Calculations on monoclinic ZrNb3Pd4Ga4 (Cm) with SG4 (remark: doubtful: it includes the strain energy of another functional's geometry) yield a ΔH_mix relative to NbPdGa (I4mm) and ZrPdGa (I4mm) of 4.225 meV/atom.